tetragonal K2NaO(NO2) (space group I4cm) by r²SCAN + SOC → r2SCAN gap with the coupling 0.72 eV